rev-vdW-DF2 run on solid Cd(C11H22N2PSSe)2 (C11H22N2PSSe has SMILES CC(C)P(=S)(N=C([Se-])N1CCCC1)C(C)C), molecular crystal, space group P-1, 2 formula units per primitive cell, an ordered model of a disordered crystal (remark: this method missed its lab check on differences between like compounds; this functional's sublimation energies depend on the pseudopotentials) finished: sublimation energy excluding zero-point and thermal contributions = 232.8 kJ mol⁻¹, ΔH_subl at 298 K (est., static energy less 2RT) = 227.8 kJ mol⁻¹, E_coh (relative to isolated molecules at the in-crystal geometry) = 243.4 kJ mol⁻¹, energy change on relaxing an isolated molecule from its crystal geometry = -10.6 kJ mol⁻¹
r2SCAN+rVV10//rev-vdW-DF2 run on sublimation 1/2 Ga2(C6H14NO)2(Me)4(s) → GaC8H20NO(g) (C6H14NO has SMILES CNCC(C)(C)C[O-]), molecular solid, P21/c, 2 f.u. per primitive cell, assumed isostructural with the aluminum analogue (remark: the same calculation in rev-vdW-DF2 missed its lab check on differences between like compounds) finished: sublimation energy excluding zero-point and thermal contributions = 114.6 kJ mol⁻¹, ΔH_subl at 298 K (est., static energy less 2RT) = 109.7 kJ mol⁻¹
r2SCAN-D4//rev-vdW-DF2 run on the sublimation 1/2 Ga2(C6H14NO)2(tBu)4(s) → GaC14H32NO(g) (C6H14NO has SMILES CC(C)(C)NCC[O-]), molecular crystal, space group P21/c, 2 formula units per primitive cell (remark: the same calculation in rev-vdW-DF2 missed its lab check on differences between like compounds) finished: sublimation energy excluding zero-point and thermal contributions = 97.3 kJ mol⁻¹, ΔH_subl at 298 K (est., static energy less 2RT) = 92.4 kJ mol⁻¹
rev-vdW-DF2 run on solid C12H32GeN4 (SMILES CC(C)[NH][Ge]([NH]C(C)C)([NH]C(C)C)[NH]C(C)C), molecular crystal, space group C2, 1 formula unit per primitive cell, hypothetical packing copied from the Si analogue (remark: this method missed its lab check on differences between like compounds; this functional's sublimation energies depend on the pseudopotentials) finished: sublimation energy excluding zero-point and thermal contributions = 138.8 kJ mol⁻¹, ΔH_subl at 298 K (est., static energy less 2RT) = 133.8 kJ mol⁻¹, E_coh (relative to isolated molecules at the in-crystal geometry) = 142.3 kJ mol⁻¹, energy change on relaxing an isolated molecule from its crystal geometry = -3.5 kJ mol⁻¹